r2SCAN+U, scaled to measurement predicts that Ca₃SrO₄ (space group R3̄m) has a r²SCAN+U emission energy Eem of Mn²⁺ of 2.09 eV.
DFT-r2SCAN gives a neutral Ho vacancy in HoPtSn (space group P-62m) (remark: 4f moments left out) a vacancy-induced Δμ_tot of 0.00 μ_B.
r2SCAN+rVV10 gives Sc₅GeAs₂ (space group Pnma) (no spin) a ΔEf of -1.13 eV atom⁻¹.
DFT-r2SCAN predicts that the (10-13) surface of Zr6N (space group P-3m1) has a surface energy of 1.83 J/m^2.
DFT-r2SCAN gives the (100) calcium orthogermanate surface (space group Pnma) (against: SiC) a semilocal IP of 4.88 eV and an electron affinity χ from a semilocal functional of 0.55 eV.
DFT-HSE06 predicts that Zr₄O₅N₂ (space group I4cm) has a volume per atom of 11.8 Å3/atom.
RPBE gives the (001) Zn₂La₃ surface (space group I4/mmm) a carbon adsorption energy calculated with the RPBE functional of 1.88 eV.
r2SCAN, against HSE06's band edges gives a cobalt-on-gallium substitution in wurtzite gallium nitride an EC − ED of 2.50 eV, an acceptor CTL w.r.t. VBM of 1.80 eV and an ionization energy of the deepest defect level, measured from the nearer band edge of 1.40 eV.
r2SCAN+rVV10 gives FeTaTe3 (space group P21/m) a shear modulus μ of 22 GPa and an elastic modulus of 52 GPa.
r2SCAN+rVV10 predicts that 2H-vanadium diselenide (space group P6₃/mmc) has a ρ_calc of 5.64 g/cm³, a formation energy ΔEcp relative to the most competing phases of 6 meV atom⁻¹ and a crystal binding energy relative to isolated atoms of 4.30 eV atom⁻¹.
r2SCAN+U gives MnBF₅ (space group C2/c) a calculated band gap of 4.94 eV.
r2SCAN+rVV10 gives ilmenite-type MnZnO₃ a ΔEf of -1.95 eV atom⁻¹.
band alignment (HSE06, as a correction to r2SCAN+rVV10) gives the (310) surface of CuCdAlTe3 (space group C2221) (against: InP) an electron injection barrier from InP at the most stable face (HSE06) of 0.64 eV, an Ev(InP) − Ev (HSE06, lowest-energy facet) of -0.15 eV and a HSE06 min(CBO, VBO) vs. InP of -0.15 eV.
DFT-r2SCAN predicts that SnCuPr (space group P6₃mc) has a ΔEf of -0.64 eV atom⁻¹.
DFT-r2SCAN gives the (0001) NiZr₅Sb₃ surface (space group P6₃/mcm) (no spin) a surface energy of 1.42 J/m^2.
DFT-r2SCAN predicts that the (101̄3) GaFe₃Si₂ surface (space group P3̄m1) (no spin) has a WF of 4.75 eV.
DFT-PBEsol gives In₂Mg₆N (space group P4/mmm) a volume per atom of 18.9 Å3/atom.
DD-r2SCANH with spin-orbit coupling gives Al₈CuLi₇Rb₁₆H₄₈ (space group C2/m) a calculated band gap of 4.23 eV.
DFT-r2SCAN gives scandium pyrogermanate (space group P2₁/c) a calculated band gap of 4.58 eV.
the study of a defect (r2SCAN, against HSE06's band edges) predicts that copper at an interstitial site in Sc₂Se₂S (space group C2/m) has a formation energy of the defect with the Fermi level at mid-gap, under growth conditions that favour it of 0.05 eV and a formation energy of the interstitial with the Fermi level at midgap, referenced to the pure element of 0.05 eV.
the study of doping limits (r2SCAN+rVV10, against HSE06's band edges) predicts that K2ZnGeTe4 (space group I-42m) has an n-type dopability limit below the conduction-band minimum (CBM) of -0.26 eV and a lowest Fermi level attainable by p-type doping, referenced to the VBM of 0.19 eV.
DFT-PBEsol gives the (011̄1) MoW₇ surface (space group R3̄m) a surface energy of 3.87 J/m^2.
DFT-r2SCAN gives Al₄₇RuSc₁₆ (space group I4/mmm) a ρ_calc of 3.18 g/cm³, a formation energy ΔEcp relative to the most competing phases of 13 meV atom⁻¹, a crystal binding energy relative to isolated atoms of 4.23 eV atom⁻¹ and a density of states at the Fermi energy of 0.35 per eV per atom.
DD-r2SCANH predicts that calcium scandate (space group Pnma) has a calculated band gap of 6.23 eV.